Within DFT-r2SCAN, a neutral Ge antisite on the Si site (site 3 of 5) in C₂Ge₅Si₅Sn₂ (No. 1) (calculated in a cell of 28 atoms) is found to have a mean radial displacement of the defect's first coordination shell (positive outward) of 0.063 angstrom and a maximum change in position of a host atom of 0.063 angstrom.
Within DFT-r2SCAN, a neutral Y monovacancy in GaPd₄Sn₃Y₂ (No. 115) (calculated in a cell of 30 atoms) is found to have a mean radial displacement of the defect's first coordination shell (positive outward) of 0.002 angstrom and a maximum change in position of a host atom of 0.109 angstrom.
A neutral In monovacancy in Ag₃BaIn₄ (No. 123) (calculated in a cell of 32 atoms) was studied in DFT-r2SCAN, where its mean radial displacement of the defect's first coordination shell (positive outward) equals -0.007 angstrom and its maximum change in position of a host atom equals 0.108 angstrom.
Within DFT-r2SCAN, a neutral Ga antisite on the Pt site in Ga₃Mg₃PdPt₂ (No. 157) (calculated in a cell of 27 atoms) is found to have a mean radial displacement of the defect's first coordination shell (positive outward) of 0.064 angstrom and a maximum change in position of a host atom of 0.230 angstrom.
Within DFT-r2SCAN, a neutral Sc vacancy (next to 1 As, 2 Se and 3 Te) in Sc6As2Te3Se (C2/m) (36-atom cell) is found to have a mean radial displacement of the defect's first coordination shell (positive outward) of 0.008 angstrom and a maximum change in position of a host atom of 0.098 angstrom.
A neutral Mo antisite on the Ti site in CMoNTi (No. 186) (calculated in a cell of 32 atoms) was studied in DFT-r2SCAN, where its mean radial displacement of the defect's first coordination shell (positive outward) equals -0.029 angstrom and its maximum change in position of a host atom equals 0.084 angstrom.
A neutral Pt vacancy (site 1 of 4) in Ca2Pt7ZnP3 (I-4m2) (26-atom cell) was studied in DFT-r2SCAN, where its mean radial displacement of the defect's first coordination shell (positive outward) equals -0.025 angstrom and its maximum change in position of a host atom equals 0.072 angstrom.
Within DFT-r2SCAN, a neutral Zn antisite on the In site in InMg₅Zn₂ (No. 69) (calculated in a cell of 32 atoms) is found to have a mean radial displacement of the defect's first coordination shell (positive outward) of -0.087 angstrom and a maximum change in position of a host atom of 0.122 angstrom.
A neutral Sr monovacancy in Al₃Ga₄Sr₂Zn (No. 115) (calculated in a cell of 30 atoms) was studied in DFT-r2SCAN, where its mean radial displacement of the defect's first coordination shell (positive outward) equals -0.032 angstrom and its maximum change in position of a host atom equals 0.112 angstrom.
A neutral Ir monovacancy in IrNiY₂ (No. 225) (calculated in a cell of 32 atoms) was studied in DFT-r2SCAN, where its mean radial displacement of the defect's first coordination shell (positive outward) equals -0.005 angstrom and its maximum change in position of a host atom equals 0.029 angstrom.
A neutral O monovacancy in AcClO (No. 129) (calculated in a cell of 24 atoms) was studied in DFT-r2SCAN, where its mean radial displacement of the defect's first coordination shell (positive outward) equals 0.046 angstrom and its maximum change in position of a host atom equals 0.046 angstrom.
Within DFT-r2SCAN, a neutral Y monovacancy in AlN₇Sc₄Y₂ (No. 166) (calculated in a cell of 42 atoms) is found to have a mean radial displacement of the defect's first coordination shell (positive outward) of 0.165 angstrom and a maximum change in position of a host atom of 0.175 angstrom.